{"formula": "PtCo3Fe2", "sg": "Cmmm", "xc": "LDA", "theoretical band gap [eV]": 0.00}
{"formula": "RuBiO3", "sg": "R3c", "case": "ε_[0001] = -1.5%, uniaxial", "xc": "GGA-PBEsol", "mean ε_trans [%]": 0.364}
{"formula": "dhcp aluminum", "sg": "P63/mmc", "xc": "GGA-PBEsol", "lowest zone-center optical phonon frequency (negative if imaginary) [cm⁻¹]": 84.83}
{"formula": "V4S7Se", "sg": "R3m", "xc": "PET-OMat-S (machine-learned potential)", "lowest zone-center optical phonon frequency (negative if imaginary) [cm⁻¹]": 81.76}
{"formula": "NiMo2TiGe8", "sg": "Pm", "case": "-2% (010) biaxial strain", "xc": "GGA-PBE", "atomic volume [A^3/atom]": 15.9}
{"formula": "MnAgRb2F6", "sg": "Fm-3m", "case": "ε_[111] = -0.8%, uniaxial", "xc": "GGA-PBEsol", "unit-cell edge length a [Å]": 8.570, "D_calc [g/cm3]": 4.725, "⟨d_NN⟩ [Å]": 2.196, "shortest Rb–X distance (X in the first shell) [Å]": 3.018, "largest Rb–ligand distance in the first coordination shell [Å]": 3.048, "mean ε_trans [%]": 0.310}
{"formula": "NbVO4", "sg": "Cmmm", "xc": "vdW-DF-C09", "net magnetization [μ_B/atom]": 0.31}
{"formula": "Ti2WTa4C7", "sg": "Cm", "case": "-2.4% (001) biaxial strain", "xc": "r²SCAN", "atomic volume [A^3/atom]": 10.4}